Computed values

| Crystal | Space group | System | Functional | Strain energy E_s [meV/atom] | Tension-positive uniaxial stress [GPa] |
|---|---|---|---|---|---|
| AuGaTe₂ | I4̄2d, no. 122 | +3.6% uniaxial strain along [110] | DFT-LDA | 6.995 | 2.178 |
| Na₂LiTaS₄ | P4̄2m, no. 111 | +1% uniaxial strain along [100] | DFT-LDA | 0.162 | 0.272 |